At the rev-vdW-DF2 level, an ordered monolayer of the phosphonic acid C10H6F17O3P (R-PO(OH)2 → RPO3H* + ½ H2, R = 1H,1H,2H,2H-perfluorodecyl) on unmodified cobalt (0001) (grafting density 2.72 molecules/nm², 1 per simulation cell) (remark: this kind of calculation missed its lab check) shows a molecular layer thickness, taken as the vertical distance from the uncoated surface's top atom to the layer's top atom, H not counted of 13.2 Å. At the rev-vdW-DF2 level, an ordered monolayer of the carboxylic acid C11H5F17O2 (R-COOH → RCOO* + H*, R = 1H,1H,2H,2H-perfluorodecyl, H* on a surface anion) on bare tetragonal SrTiO3(001), SrO-ended (grafting density 2.2 molecules/nm², 2 per simulation cell) (remark: this kind of calculation missed its lab check) shows a molecular layer thickness, taken as the vertical distance from the uncoated surface's top atom to the layer's top atom, H not counted of 10.6 Å. According to rev-vdW-DF2, an ordered monolayer of the carboxylic acid C12H24O3 (R-COOH → RCOO* + ½ H2, R = 11-hydroxyundecyl) on bare Rh(111) (4.02 molecules per nm², 1 per cell) (remark: this kind of calculation missed its lab check) has a molecular layer thickness, taken as the vertical distance from the uncoated surface's top atom to the layer's top atom, H not counted of 13.4 Å. At the rev-vdW-DF2 level, an ordered monolayer of the phosphonic acid C12H27O3P (R-PO(OH)2 → RPO3H* + H*, R = dodecyl, H* on a surface anion) on bare RuO2(110) (5.1 molecules per nm², 2 per cell) (remark: this kind of calculation missed its lab check; r2SCAN+rVV10's magnetism here may be an artefact; not every molecule is bonded to the surface; protons moved, so the layer isn't quite the equation's product; without spin, though the layer may be magnetic) shows a molecular layer thickness, taken as the vertical distance from the uncoated surface's top atom to the layer's top atom, H not counted of 16.6 Å. According to rev-vdW-DF2, an ordered monolayer of the carboxylic acid C13H23F3O2 (R-COOH → RCOO* + H*, R = 12,12,12-trifluorododecyl, H* on a surface anion) on bare TiO2(110) in the rutile structure (grafting density 3.92 molecules/nm², 3 per simulation cell) (remark: this kind of calculation missed its lab check; sensitive to the slab's thickness; not every molecule is bonded to the surface; protons moved, so the layer isn't quite the equation's product) has a molecular layer thickness, taken as the vertical distance from the uncoated surface's top atom to the layer's top atom, H not counted of 14.6 Å. According to rev-vdW-DF2, an ordered monolayer of the amine C4H11N (R-NH2 → RNH2*, R = butyl) on clean wurtzite ZnO(10-10) slab (grafting density 2.98 molecules/nm², 1 per simulation cell) (remark: this kind of calculation missed its lab check) has a molecular layer thickness, taken as the vertical distance from the uncoated surface's top atom to the layer's top atom, H not counted of 3.3 Å. According to rev-vdW-DF2, an ordered monolayer of the sulfonic acid C18H38O3S (R-SO3H → RSO3* + H*, R = octadecyl, H* on a surface anion) on bare MgO(100) (3.25 molecules per nm², 2 per cell) (remark: this kind of calculation missed its lab check) has a molecular layer thickness, taken as the vertical distance from the uncoated surface's top atom to the layer's top atom, H not counted of 16.4 Å. According to rev-vdW-DF2, an ordered monolayer of the aminosilane C16H37NSi (O-H* + R-SiMe2(NMe2) → O-SiMe2R* + HNMe2, R = dodecyl) on hydroxylated monoclinic HfO2(001), with 7.6 bridging OH per nm² (2.53 molecules per nm², 2 per cell) (remark: this kind of calculation missed its lab check) has a molecular layer thickness, taken as the vertical distance from the uncoated surface's top atom to the layer's top atom, H not counted of 9.9 Å. According to rev-vdW-DF2, an ordered monolayer of the alcohol C10H5F17O (R-OH → RO* + ½ H2, R = 1H,1H,2H,2H-perfluorodecyl) on clean RuAl(110) (grafting density 2.66 molecules/nm², 1 per simulation cell) (remark: this kind of calculation missed its lab check; r2SCAN+rVV10's magnetism here may be an artefact) has a molecular layer thickness, taken as the vertical distance from the uncoated surface's top atom to the layer's top atom, H not counted of 11.5 Å. According to rev-vdW-DF2, an ordered monolayer of the thiol C4H10S (R-SH → RS* + ½ H2, R = butyl) on clean Ta-terminated θ-TaN(0001) (grafting density 4.48 molecules/nm², 1 per simulation cell) (remark: this kind of calculation missed its lab check) has a molecular layer thickness, taken as the vertical distance from the uncoated surface's top atom to the layer's top atom, H not counted of 5.7 Å. According to rev-vdW-DF2, an ordered monolayer of the alkyne C6H10 (R-C≡CH → RCC* + ½ H2, R = butyl) on bare Al(111) (4.15 molecules per nm², 2 per cell) (remark: this kind of calculation missed its lab check) has a molecular layer thickness, taken as the vertical distance from the uncoated surface's top atom to the layer's top atom, H not counted of 5.8 Å. At the rev-vdW-DF2 level, an ordered monolayer of the thiol C12H23F3S (R-SH → RS* + ½ H2, R = 12,12,12-trifluorododecyl) on unmodified nickel (111) (grafting density 3.85 molecules/nm², 1 per simulation cell) (remark: this kind of calculation missed its lab check) shows a molecular layer thickness, taken as the vertical distance from the uncoated surface's top atom to the layer's top atom, H not counted of 12.5 Å. According to rev-vdW-DF2, an ordered monolayer of the alcohol C8H18O (R-OH → RO* + H*, R = octyl, H* on a surface anion) on bare SnO2(110) in the rutile structure (grafting density 2.33 molecules/nm², 1 per simulation cell) (remark: this kind of calculation missed its lab check; sensitive to the slab's thickness) has a molecular layer thickness, taken as the vertical distance from the uncoated surface's top atom to the layer's top atom, H not counted of 4.9 Å. According to rev-vdW-DF2, an ordered monolayer of the phosphonic acid C12H27O3P (R-PO(OH)2 → RPO3H* + H*, R = dodecyl, H* on a surface anion) on unpassivated (0001) face of hexagonal La2O3 (grafting density 4.99 molecules/nm², 2 per simulation cell) (remark: this kind of calculation missed its lab check; protons moved, so the layer isn't quite the equation's product; includes a rearrangement of the surface) has a molecular layer thickness, taken as the vertical distance from the uncoated surface's top atom to the layer's top atom, H not counted of 17.4 Å. According to rev-vdW-DF2, an ordered monolayer of the silanetriol C11H27NO3Si (O-H* + R-Si(OH)3 → O-Si(OH)2R* + H2O, R = 11-aminoundecyl) on hydroxylated α-Al2O3(0001) surface with 15.3 bridging OH groups per nm² (grafting density 3.41 molecules/nm², 2 per simulation cell) (remark: this kind of calculation missed its lab check; the silanes aren't cross-linked) has a molecular layer thickness, taken as the vertical distance from the uncoated surface's top atom to the layer's top atom, H not counted of 12.4 Å. At the rev-vdW-DF2 level, an ordered monolayer of the thiol C12H23F3S (R-SH → RS* + ½ H2, R = 12,12,12-trifluorododecyl) on unmodified tantalum (110) (grafting density 4.35 molecules/nm², 1 per simulation cell) (remark: this kind of calculation missed its lab check) shows a molecular layer thickness, taken as the vertical distance from the uncoated surface's top atom to the layer's top atom, H not counted of 15.7 Å. At the rev-vdW-DF2 level, an ordered monolayer of the phosphonic acid C6H6F9O3P (R-PO(OH)2 → RPO3H* + ½ H2, R = 1H,1H,2H,2H-perfluorohexyl) on unmodified copper (100) (grafting density 3.16 molecules/nm², 1 per simulation cell) (remark: this kind of calculation missed its lab check) shows a molecular layer thickness, taken as the vertical distance from the uncoated surface's top atom to the layer's top atom, H not counted of 9.6 Å. At the rev-vdW-DF2 level, an ordered monolayer of the phosphonic acid C12H27O3P (R-PO(OH)2 → RPO3H* + ½ H2, R = dodecyl) on unmodified titanium (0001) (grafting density 4.49 molecules/nm², 1 per simulation cell) (remark: this kind of calculation missed its lab check; r2SCAN+rVV10's magnetism here may be an artefact; without spin, though the layer may be magnetic) shows a molecular layer thickness, taken as the vertical distance from the uncoated surface's top atom to the layer's top atom, H not counted of 15.4 Å. According to rev-vdW-DF2, an ordered monolayer of the alkyne C14H26 (R-C≡CH → RCC* + ½ H2, R = dodecyl) on clean NiAl(110) (grafting density 4.33 molecules/nm², 1 per simulation cell) (remark: this kind of calculation missed its lab check) has a molecular layer thickness, taken as the vertical distance from the uncoated surface's top atom to the layer's top atom, H not counted of 13.8 Å. According to rev-vdW-DF2, an ordered monolayer of the amine C4H11N (R-NH2 → RNH2*, R = butyl) on clean AlN(10-10) (grafting density 2.59 molecules/nm², 2 per simulation cell) (remark: this kind of calculation missed its lab check; protons moved, so the layer isn't quite the equation's product) has a molecular layer thickness, taken as the vertical distance from the uncoated surface's top atom to the layer's top atom, H not counted of 3.3 Å.